Ca3Au2 in P4/mbm was studied in r²SCAN, where its total DOS at the Fermi energy calculated with SOC equals 0.68 per eV per atom.

Within r2SCAN + spin-orbit coupling, Ti6MnGa2 in P-62m is found to have a magnetic anisotropy constant K of 0.0090 MJ/m³ and an anisotropy energy E_ani of 0.0081 meV per magnetic atom.

Bi2Cu5B4O14 in P-1 was studied in r2SCAN+U, where its average Bader charge of Bi equals 1.92 e, its average Bader charge of Cu equals 1.23 e, its average Bader charge of B equals 2.42 e and its average Bader charge of O equals -1.40 e.

Rh2TiAl in Fm-3m was studied in r²SCAN, where its imaginary dielectric function ε2 (interband only) at 3 eV equals 25 and its imaginary dielectric function ε2 (interband only) at 5 eV equals 12.

BaNiScS3 in P-1 was studied in r²SCAN, where its dNN(Ni–S) equals 2.29 Å, its dNN(Sc–S) equals 2.55 Å and its dNN(Ba–S) equals 3.13 Å.

Within r²SCAN, Na3U2PuS6 in C2/m is found to have a formation enthalpy of -1.82 eV atom⁻¹.

ZrBe5 in P6/mmm was studied in r²SCAN, where its imaginary dielectric function ε2 (interband only) at 0.5 eV equals 45, its imaginary dielectric function ε2 (interband only) at 0.75 eV equals 32, its imaginary dielectric function ε2 (interband only) at 1 eV equals 28, its imaginary dielectric function ε2 (interband only) at 1.25 eV equals 23, its imaginary dielectric function ε2 (interband only) at 1.5 eV equals 19 and its imaginary dielectric function ε2 (interband only) at 2 eV equals 18.

Eu2CoAl4Ge2 in I4/mmm was studied in r²SCAN, where its Drude plasma energy ħΩ_p equals 2.24 eV, its RMS Fermi velocity equals 2.63 ×10⁵ m/s, its resistivity–mean free path product (ρλ) equals 28.6 ×10⁻¹⁶ Ω m², its minimum plasma frequency equals 0.79 eV, its largest principal plasma frequency equals 2.69 eV and its ρ0λ along the best axis equals 20.0 ×10⁻¹⁶ Ω m².